## amorphous AlOF, ligand transfer F* + AlCl(CH3)2 → CH3* + AlFCl(CH3), which hands CH3 to a top Al atom (originally bonded to 4 F and 2 O), 1.39 nm² cell
RPBE//r2SCAN+rVV10 results
remark: not checked against measurements; one site of one small amorphous model; other bonds change too; the starting site has a lower form
pre-reaction adsorption energy, negative for a bound state: -1.09 eV

## otherwise Br-covered Si(001)-2×1, reaction B2H6(g) → BH3* + BH3(g) (dissociative adsorption) at the two atoms of one dimer (bare Si and bare Si), 2.36 nm² cell
rev-vdW-DF2//r2SCAN+rVV10 results
remark: not checked against measurements
adsorption energy prior to reaction, negative for binding: -0.43 eV
reaction energy ΔE, separated reactants → separated products: -0.01 eV

## α-cristobalite SiO2(101) terminated by 4.9 non-geminal single silanol groups per nm², reaction O-H* + Si(OEt)4 → O-Si(OEt)3* + EtOH (first ligand exchange), 1.63 nm² slab cell
rev-vdW-DF2//r2SCAN+rVV10 results
remark: not checked against measurements
adsorption energy prior to reaction, negative for binding: -1.20 eV
reaction energy ΔE, separated reactants → separated products: -0.82 eV
E(separated products, best site found) − E(separated reactants): -0.97 eV
pre-desorption reaction energy, from separated reactants to adsorbed products: -1.30 eV
E_des (product): 0.49 eV

## hydroxylated (-111) surface of monoclinic HfO2, bearing 2.3 terminal and 2.3 bridging OH groups per square nanometre, reaction O-H* + Si2Cl6 → O-Si(SiCl3)Cl2* + HCl (first ligand exchange; SiCl3 = trichlorosilyl), 1.31 nm² slab cell
HSE06-D3(BJ)//r2SCAN+rVV10 results
remark: not checked against measurements
adsorption energy prior to reaction, negative for binding: -1.98 eV
reaction energy ΔE, separated reactants → separated products: -1.83 eV
pre-desorption reaction energy, from separated reactants to adsorbed products: -2.49 eV
E_des (product): 0.65 eV

## H-terminated Ge(110), reaction BCl3(g) + H* → BCl2* + HCl(g) (exchange with a surface group; the two bonds swap partners) at a surface Ge atom, 1.36 nm² slab cell
ωB97M-V//r2SCAN+rVV10 with a CCSD(T) cluster correction results
remark: not checked against measurements
adsorption energy prior to reaction, negative for binding: -0.32 eV
reaction energy ΔE, separated reactants → separated products: 0.62 eV
pre-desorption reaction energy, from separated reactants to adsorbed products: 0.48 eV
E_des (product): 0.14 eV

## β-ZrF4 (100) surface, ligand transfer F* + Si(CH3)3(NMe2) → NMe2* + SiF(CH3)3, which hands NMe2 to a top Zr atom (originally bonded to 6 F), lateral cell area of 1.54 nm²
RPBE//r2SCAN+rVV10 results
remark: not checked against measurements
pre-reaction adsorption energy, negative for a bound state: 0.31 eV
overall reaction energy, separated reactants to separated products: -0.03 eV
energy of the adsorbed product state with respect to the separated reactants: 0.61 eV
reaction energy of the product desorption step: -0.64 eV

## hydroxylated monoclinic ZrO2(-111), with 4.5 bridging OH per nm², reaction O-H* + ZrCp(NMe2)3 → O-Zr(C5H5)(NMe2)2* + HNMe2 (first ligand exchange), 1.33 nm² cell
HSE06-D3(BJ)//r2SCAN+rVV10 results
remark: not checked against measurements; a more strongly bound state lies off this path
adsorption energy prior to reaction, negative for binding: -1.61 eV

## 4H-SiC(000-1) with all other sites capped by H, reaction C2H4(g) → C2H4* (addition to dangling bonds; one C atom bonds to each site) at two neighbouring top atoms (bare C and bare C), 0.98 nm² slab cell
HSE06-D3(BJ)//r2SCAN+rVV10 results
remark: not checked against measurements; a structure isn't fully relaxed; its electronic state is in doubt
adsorption energy prior to reaction, negative for binding: -0.28 eV

## InF3(01-12), ligand transfer F* + AlCl(CH3)2 → Cl* + AlF(CH3)2, which hands Cl to a top In atom (originally bonded to 6 F), 1.17 nm² cell
ωB97M-V//r2SCAN+rVV10 results
remark: not checked against measurements
pre-reaction adsorption energy, negative for a bound state: -2.10 eV
reaction energy with the surface in its lowest-energy configuration found, separated reactants to separated products: -0.55 eV

## bare AlN film surface, (10-10) orientation, reaction SiMe3(NMe2) → SiMe3* + NMe2* (dissociative adsorption), 0.93 nm² slab cell
RPBE//r2SCAN+rVV10 results
remark: not checked against measurements
adsorption energy prior to reaction, negative for binding: -0.33 eV
product energy referenced to the separated reactants: -0.66 eV

## H-terminated Si0.5Ge0.5(100)-(2×1) surface with one H per dimer atom, etch step (*Ge)Ge(OH)3 + H2O(g) → *GeH + Ge(OH)4(g) (H2O breaking the last Ge-Ge back bond; once the site has reacted with 2 H2O), lateral cell area of 1.22 nm²
rev-vdW-DF2//r2SCAN+rVV10 results
remark: not checked against measurements; one random arrangement of the alloy
pre-reaction adsorption energy, negative for a bound state: -0.43 eV
overall reaction energy, separated reactants to separated products: 0.33 eV
energy of the adsorbed product state with respect to the separated reactants: -0.12 eV
reaction energy of the product desorption step: 0.45 eV

## otherwise clean InP(001)-2×4 with mixed dimers, reaction AsH2C(CH3)3(g) + CH3* → AsHC(CH3)3* + CH4(g) (exchange with a surface group; the molecule's H atom bonds to the surface group's C atom, and the rest of the molecule stays on the surface) at a surface In atom, a neighbouring P bears H, 2.77 nm² cell
RPBE//r2SCAN+rVV10 results
remark: not checked against measurements
adsorption energy prior to reaction, negative for binding: 0.07 eV
reaction energy ΔE, separated reactants → separated products: -0.49 eV
pre-desorption reaction energy, from separated reactants to adsorbed products: -0.42 eV
E_des (product): -0.07 eV

## β-Si3N4(0001) with surface densities of 6.0 NH2/nm² and 6.0 NH/nm², etch step ClF3(g) → ClF2 (near the surface, with no covalent bond to it) + F (held as an anion, near the surface but with no covalent bond to it), with none of the surface's bonds parted (the first reaction of ClF3 near the Si-N back bond (to *NH) of (*N)2(*NH)SiF), lateral cell area of 1.50 nm²
HSE06-D3(BJ)//r2SCAN+rVV10 results
remark: not checked against measurements
pre-reaction adsorption energy, negative for a bound state: -0.43 eV

## a-InGaZnO4 surface, no adsorbates, etch step HF(g) → F (on 1 Ga) + H (on 1 O) (HF splitting its H-F bond, starting over Ga and O), lateral cell area of 1.16 nm²
RPBE//r2SCAN+rVV10 results
remark: not checked against measurements; one patch of a glass that a learned potential made
pre-reaction adsorption energy, negative for a bound state: -0.14 eV
energy of reaction, separated reactants to product: -1.13 eV

## otherwise H-covered diamond(001)-2×1, reaction C2H4(g) → C2H4* (addition to dangling bonds; one C atom bonds to the bare site) at a bare C atom, a neighbouring C bears H, 1.01 nm² cell
RPBE//r2SCAN+rVV10 results
remark: not checked against measurements
adsorption energy prior to reaction, negative for binding: 0.15 eV
product energy referenced to the separated reactants: -0.25 eV

## bare anatase TiO2(101), etch step CCl4(g) → CCl3 (near the surface, with no covalent bond to it) + Cl (on 1 Ti), where the CCl3 is held as a cation (CCl4 breaking its C-Cl bond), lateral cell area of 1.16 nm²
rev-vdW-DF2//r2SCAN+rVV10 results
remark: not checked against measurements
pre-reaction adsorption energy, negative for a bound state: -0.46 eV
energy of reaction, separated reactants to product: 0.57 eV

## (110) face of rutile SnO2 without adsorbates, ligand transfer O* + SOCl2 → O-SOCl* + Cl*, which hands Cl to a top Sn atom (originally bonded to 5 O), lateral cell area of 1.29 nm²
HSE06-D3(BJ)//r2SCAN+rVV10 results
remark: not checked against measurements; sensitive to the slab's thickness
pre-reaction adsorption energy, negative for a bound state: -1.01 eV
energy of reaction, separated reactants to product: -3.08 eV

## hydroxylated α-Al2O3(0001), with 15.3 bridging OH per nm², reaction O-H* + Mo(NtBu)2(NMe2)2 → O-Mo(NtBu)2(NMe2)* + HNMe2 (first ligand exchange), 1.37 nm² cell
RPBE//r2SCAN+rVV10 results
remark: not checked against measurements
adsorption energy prior to reaction, negative for binding: 0.63 eV

## Si(001)-(2×1):Cl with a single P atom directly beneath the reaction site, reaction SiH4(g) + Cl* → H* + SiH3Cl(g) (exchange with a surface group; the two bonds swap partners) at a surface Si atom, 2.36 nm² slab cell
HSE06-D3(BJ)//r2SCAN+rVV10 results
remark: not checked against measurements; its electronic state is in doubt
adsorption energy prior to reaction, negative for binding: -0.18 eV
reaction energy ΔE, separated reactants → separated products: 0.05 eV
pre-desorption reaction energy, from separated reactants to adsorbed products: 0.14 eV

## GaN(0001), with three Cl for every four top Ga atoms, etch step *GaCl + HCl(g) → *GaCl-Cl + H (on 1 N) (HCl splitting its H-Cl bond), N site with initial N–Ga bond lengths of 1.93, 1.94, 1.95 and 1.98 Å, cell area 1.05 nm²
ωB97M-V//r2SCAN+rVV10 results
remark: not checked against measurements; the polar slab has an unscreened field
pre-reaction adsorption energy, negative for a bound state: -0.20 eV
energy of reaction, separated reactants to product: 0.93 eV

## unpassivated NiO(100) surface, etch step *Ni + *OH + HBr(g) → *Ni-Br + H2O(g) (HBr turning OH into H2O; once the site has reacted with 1 HBr), lateral cell area of 1.38 nm²
RPBE//r2SCAN+rVV10 results
remark: not checked against measurements; no Hubbard U
pre-reaction adsorption energy, negative for a bound state: -0.07 eV
overall reaction energy, separated reactants to separated products: -0.62 eV
energy of the adsorbed product state with respect to the separated reactants: 0.06 eV

## otherwise adsorbate-free AlAs(110) surface, reaction PH3(g) + CH3* → PH2* + CH4(g) (exchange with a surface group; the molecule's H atom bonds to the surface group's C atom, and the rest of the molecule stays on the surface) at a surface Al atom, neighbouring As atom carrying H, lateral cell area 1.36 nm²
RPBE//r2SCAN+rVV10 results
remark: not checked against measurements
adsorption energy prior to reaction, negative for binding: -0.48 eV
reaction energy ΔE, separated reactants → separated products: -0.57 eV
pre-desorption reaction energy, from separated reactants to adsorbed products: -0.37 eV
E_des (product): -0.20 eV

## bare wurtzite ZnO(10-10), ligand transfer O* + NbF5 → O-NbF4* + F*, which hands F to a top Zn atom (originally bonded to 3 O), 1.34 nm² cell
rev-vdW-DF2//r2SCAN+rVV10 results
remark: not checked against measurements
pre-reaction adsorption energy, negative for a bound state: -2.35 eV
energy of reaction, separated reactants to product: -2.07 eV

## clean (110) face of GaAs, reaction CBr4(g) → CBr3* + Br* (dissociative adsorption; CBr3 goes to the As atom and Br to the Ga atom) at two bonded surface atoms (bare Ga and bare As), 1.35 nm² slab cell
rev-vdW-DF2//r2SCAN+rVV10 results
remark: not checked against measurements
adsorption energy prior to reaction, negative for binding: -0.55 eV
product energy referenced to the separated reactants: -2.10 eV

## O(2×2)/Ru(0001) (θ = 0.25 ML, hcp hollow), reaction Ru(EtCp)2 → Ru(EtCp)* + EtCp* (dissociative adsorption), 1.01 nm² slab cell
r2SCAN+rVV10 results
remark: not checked against measurements
adsorption energy prior to reaction, negative for binding: -1.56 eV
product energy referenced to the separated reactants: -1.45 eV
reaction energy ΔE, separated reactants → product, at the most favorable site found: -1.89 eV

## HfF4 (100), ligand transfer F* + BBr3 → Br* + BFBr2, which hands Br to a top Hf atom (originally bonded to 6 F), lateral cell area of 1.52 nm²
rev-vdW-DF2//r2SCAN+rVV10 results
remark: not checked against measurements
pre-reaction adsorption energy, negative for a bound state: -0.37 eV
overall reaction energy, separated reactants to separated products: -0.37 eV
energy of the adsorbed product state with respect to the separated reactants: -0.36 eV
reaction energy of the product desorption step: -0.01 eV